Computed values

When cubic lanthanum aluminum oxide is calculated with HSE06 hybrid DFT, the CBM effective mass is 0.45 m_e. We ran HSE06+D3(BJ) on ordered ReS1.5Se0.5 [P-1] and found that its CBM effective mass is 0.62 m_e. We ran PBEsol+D3 on Ca1 I1 Mg1 Sb1 [R-3m] and found that its CBM effective mass is 0.34 m_e. When C3N2H4I [C2/m] is calculated with DFT-LDA, the CBM effective mass is 1.81 m_e. When La2SeF2Cl2 [R-3m] is calculated with HSE06+D3, the CBM effective mass is 0.63 m_e. When ordered Mg0.2Cd0.8O [I-4] is calculated with HSE06 hybrid DFT, the CBM effective mass is 0.22 m_e. When RaBiSbO6 [C2] is calculated with GGA-PBEsol, the CBM effective mass is 0.42 m_e. We ran GGA-PBEsol on Sr4PSbCl2 [P2/m] (remark: doubtful) and found that its CBM effective mass is 0.37 m_e. When Cd1 Na1 P1 S4 [I-4] is calculated with r2SCAN meta-GGA (remark: doubtful), the CBM effective mass is 0.47 m_e. We ran TASK on Au1 Cl4 K5 [C2/m] and found that its CBM effective mass is 0.96 m_e. When palladium(II) oxide chloride [I41/amd] is calculated with GGA-PBEsol, the CBM effective mass is 1.19 m_e. When RbKAg2Te2 [P-3m1] is calculated with WC, the CBM effective mass is 0.07 m_e. When Ga1 Se2 Y1 [R-3m] is calculated with r2SCAN meta-GGA, the CBM effective mass is 0.57 m_e. When ordered PbSnSeS0.5Te0.5 [Amm2] is calculated with r²SCAN+rVV10+SOC, the CBM effective mass is 0.23 m_e. We ran TASK on Ag3 F1 S2 Se1 Te1 [Cm] and found that its CBM effective mass is 0.62 m_e. When Ag4 Ge1 Se8 Ti1 Zn2 [C2] is calculated with r2SCAN meta-GGA, the CBM effective mass is 0.22 m_e. When Cs2NbSeCl5 [I4mm] is calculated with HSE12, the CBM effective mass is 2.38 m_e. We ran r2SCAN meta-GGA on lead(II) carbonate [R32] (remark: doubtful) and found that its CBM effective mass is 0.88 m_e. When La2Sc2N2O3 [Cm] is calculated with GGA-PBEsol, the CBM effective mass is 1.15 m_e. We ran GGA-PBEsol on MgCdSSe [Cm] and found that its CBM effective mass is 0.17 m_e. When Ga1 In5 P6 [C2] is calculated with HISS, the CBM effective mass is 0.10 m_e. We ran r²SCAN+D3(BJ) on Ga4 In3 O12 Sc1 [C2/m] and found that its CBM effective mass is 0.26 m_e. We ran HISS on MgHg2Te3 [Cmc21] and found that its CBM effective mass is 0.10 m_e. We ran r2SCAN meta-GGA on Ag1 Cu1 Se2 Si1 Te2 Zn1 [C2] (remark: doubtful) and found that its CBM effective mass is 0.10 m_e. When a sheet of TeAsCl [P63mc] (1 layer) is calculated with mBEEF, the CBM effective mass is 0.18 m_e. When Ca1 O4 Sb2 [C2/m] is calculated with HISS, the CBM effective mass is 0.92 m_e. When pyrite platinum dinitride is calculated with TASK, the CBM effective mass is 0.51 m_e. We ran HSE06 hybrid DFT on Zr2Pt2GaBi [I-42d] and found that its CBM effective mass is 0.71 m_e. When MgHg3S4 [P-43m] is calculated with HSE12, the CBM effective mass is 0.14 m_e. We ran r²SCAN+SOC on ordered NaBr0.2I0.8 [I4/mmm] and found that its CBM effective mass is 0.30 m_e. When ordered In0.25Ga0.75Te0.25Se0.75 [Cm] is calculated with DFT-LDA, the CBM effective mass is 0.10 m_e. When Ag1 As1 Ga2 S1 Se1 [C2221] is calculated with mTASK, the CBM effective mass is 0.15 m_e.